Computed values

| crystal | case | theory | d(C-As) of the new bond, product [Å] | d(Cl-In) of the new bond, product [Å] |
|---|---|---|---|---|
| bare InAs(001)-β2(2×4) | reaction CCl4(g) → CCl3* + Cl* (dissociative adsorption; CCl3 goes to the As atom and Cl to the In atom) at a threefold atom at the trench's edge and the dimer atom that it bears (bare In and bare As), 2.96 nm² surface cell | r2SCAN+rVV10 | 2.02 | 2.38 |